{"formula": "orthorhombic In7NP6", "sg": "Imm2", "xc": "GFN1-xTB (tight binding)", "bulk elastic modulus [GPa]": 66}
{"formula": "monoclinic ordered Ge0.5Sn0.5O", "sg": "P2_1/m", "xc": "rev-vdW-DF2", "calculated energy gap [eV]": 0.6}